Computed values

Within r²SCAN+D3(BJ), barium incorporated on the rubidium sublattice (Ba$_\text{Rb}$) in CsRbOsO$_4$ (I$\bar{4}$, No. 82) (1 in 4) is found to have a total magnetic moment per cell of 1 μ_B and a maximum local spin moment of 0.111 μ_B.
Within r2SCAN, a neutral B vacancy (site 2 of 2) in LaFe3B4O12 (R32) (40-atom cell) (remark: not the ground state) is found to have a total magnetic moment per cell of 27 μ_B and a maximum local spin moment of 4.091 μ_B.
Within r²SCAN+rVV10, Co substituting for Cu in Cu2CdSnSeTe3 (Cm) (1 in 8) is found to have a total magnetic moment per cell of 2.054 μ_B and a maximum local spin moment of 1.906 μ_B.
Nb substituting for Ga in beta-GaSe (P63/mmc) (1 in 16) was studied in r²SCAN+D3(BJ), where its total magnetic moment per cell equals 2 μ_B and its maximum local spin moment equals 1.347 μ_B.
Within PBEsol+SOC, a neutral lithium monovacancy (V$_\text{Li}$) in RbLiBr$_2$ (Immm, No. 71) (40-atom cell) is found to have a total magnetic moment per cell of 0.987 μ_B, a maximum local spin moment of 0.310 μ_B and a magnitude of the largest atomic orbital magnetic moment of 0.052 μ_B.
Within PBEsol+D3(BJ), Na substituting for Ba (8-fold site) in Ba3Sn2O7 (P2/m) (1 in 6) is found to have a total magnetic moment per cell of 0.997 μ_B and a maximum local spin moment of 0.198 μ_B.
Within r²SCAN+D3(BJ)-ATM, nitrogen incorporated on the oxygen sublattice (N$_\text{O}$) (3-fold site) in barium zincate (Pnma, No. 62) (1 in 16) is found to have a total magnetic moment per cell of 1 μ_B and a maximum local spin moment of 0.588 μ_B.
Zn substituting for Cu in Rb2Cu2TiS4 (P42/mcm) (1 in 8) was studied in r²SCAN+rVV10, where its total magnetic moment per cell equals 1 μ_B and its maximum local spin moment equals 0.356 μ_B.
Within HSE12s, neutral interstitial cesium (Cs$_\text{i}$) in Cs$_2$IrPdO$_6$ (P$\bar{3}$m1, No. 164) (30-atom cell) (remark: not the ground state) is found to have a total magnetic moment per cell of 8 μ_B and a maximum local spin moment of 1.446 μ_B.
Within r2SCAN, silicon incorporated on the nitrogen sublattice (Si$_\text{N}$) in CsC$_2$N$_2$I$_3$ (Pmmn, No. 59) (1 in 8) is found to have a total magnetic moment per cell of 1 μ_B and a maximum local spin moment of 0.277 μ_B.
Within MS2, Mg substituting for Na in NaAgF4 (Fmmm) (1 in 4) is found to have a total magnetic moment per cell of 1 μ_B and a maximum local spin moment of 0.199 μ_B.
Within PBEsol, phosphorus incorporated on the oxygen sublattice (P$_\text{O}$) (4-fold site) in La$_4$Ti$_3$O$_{12}$ (R$\bar{3}$, No. 148) (1 in 24) is found to have a total magnetic moment per cell of 1 μ_B and a maximum local spin moment of 0.465 μ_B.